DFT results

Within PET-MAD-S 1.6+D3(BJ) (machine-learned potential), orthorhombic HgCd3S4 (space group No. 38) is found to have a bulk elastic modulus of 61 GPa. Within MS-PBEl, Pd replacing Pt in orthorhombic Pt2Cu5Ge (space group No. 55) (1 out of 8) (remark: doubtful: it includes the strain energy of another functional's geometry) is found to have a substitution energy of 0.07 eV. the orthorhombic AgCu6 (1 0 0) surface (space group No. 71) (film thickness 3.9 Å) was studied in LDA (remark: doubtful), where its E_vac − EF equals 4.46 eV. the orthorhombic BaMg2S3 (0 1 0) surface (space group No. 71) (film thickness 10.3 Å) was studied in GAM, where its valence band maximum below the vacuum level equals 4.89 eV. Within PET-OMat-S (machine-learned potential), As replacing S in tetragonal Be2SSe (space group No. 122) (1 out of 8) is found to have a substitution energy of 2.75 eV. A neutral Ba-site vacancy (next to 3 Ag and 4 Ga) in orthorhombic Ba4Ag3Ga (space group No. 25) (32-atom supercell) was studied in HSE06, where its density of states N(E) averaged over approximately EF ± 0.4 eV equals 0.641 states/eV per atom. Within vdW-DF2, Cu2GeO3 (space group Cc) (remark: doubtful: the gap is so narrow that the bands may be inverted) is found to have an average electron effective mass of 0.61 m0. Within PBEsol, tetragonal Ca2Ir2GaGe (space group No. 99) is found to have an atomic volume of 20.2 Å3/atom. Hf replacing Zr in trigonal Zr2N2Te (space group No. 164) (1 out of 12) was studied in PBEsol, where its density of states N(E) averaged over approximately EF ± 0.4 eV equals 0.133 states/eV per atom. Within HSEsol, the orthorhombic CoPt2Ni (1 1 0) surface (space group No. 25) (film thickness 8.6 Å) is found to have a theoretical band gap of 0.00 eV. Within HSE06+D3(BJ), a nanosheet of monoclinic Hf2ZrSnS8 (space group No. 6) (thickness 1 layer) is found to have an E_vac − E_CBM of 5.38 eV. Within r2SCAN+SOC, monoclinic In4Se3S2 (space group No. 12) is found to have a density of states N(E) averaged over approximately EF ± 0.4 eV of 0.234 states/eV per atom. A neutral V vacancy (8-fold site) in V5P3 (space group P63/mcm) (32-atom cell) was studied in LDA, where its density of states N(E) averaged over approximately EF ± 0.4 eV equals 0.946 states/eV per atom. A neutral O-site vacancy (3-fold site) in monoclinic KH3O2 (space group No. 14) (24-atom supercell, elemental reference states) was studied in LAK (remark: doubtful: it includes the strain energy of another functional's geometry), where its defect formation energy equals 4.04 eV. A sheet of CoC4N2H4Cl2 (space group Cmmm) (1 layer) was studied in HISS, where its largest local spin magnetic moment μ_spin equals 2.688 μB. A (110) film of Mg3RhCu2 (about 9 Å thick) was studied in r2SCAN (remark: doubtful), where its density of states N(E) averaged over approximately EF ± 0.2 eV equals 0.614 states/eV per atom. Within HSE06, the monoclinic Lu2Zr2O7 (1 1 0) surface (space group No. 12) (film thickness 10.9 Å) is found to have an E_surf of 1.20 J/m2. tetragonal ScTi4Ir5 (space group No. 123) was studied in PET-OMAD-S (machine-learned potential), where its atomic volume equals 14.9 Å3/atom. Within HSE06, tetragonal CdSe (space group No. 136) is found to have a theoretical band gap of 1.68 eV. In the lab, CdSe (P63mc) shows a band gap of 1.8 eV (295 K). Within PBEsol, Co3Al2Si (space group P4/mmm) is found to have an elastic stiffness coefficient c13 of 158.2 GPa, an elastic stiffness coefficient c33 of 279.8 GPa, an elastic stiffness coefficient c44 of 143.8 GPa, a largest local spin magnetic moment μ_spin of 0.493 μB, a polycrystalline Poisson's ratio ν (Hill average) of 0.278 and a longitudinal wave velocity of the polycrystalline aggregate of 7.285 km/s. Within r2SCAN, a neutral Ag-site vacancy in tetragonal Ba2MgAg2 (space group No. 127) (30-atom supercell) is found to have a largest atomic shift in the host crystal of 0.224 Å. Within r2SCAN, Ta3Nb2Au (space group P4/mmm) is found to have a density of states N(E) averaged over approximately EF ± 0.4 eV of 0.929 states/eV per atom. Ge replacing C (next to 3 Hf and 3 Ti) in rhombohedral Hf5Ti2C3N4 (space group No. 160) (Ge doping level: 16.7%) was studied in r2SCAN, where its cell parameter a equals 3.190 Å, its cell length c equals 56.48 Å, its average bond length at the dopant site (6 nearest neighbors) equals 2.823 Å and its volumetric strain based on volume per atom equals 4.145 %. the trigonal NbMoN (11-20) surface (space group No. 156) (film thickness 7.7 Å) was studied in MS0, where its density of states N(E) averaged over approximately EF ± 0.2 eV equals 0.653 states/eV per atom.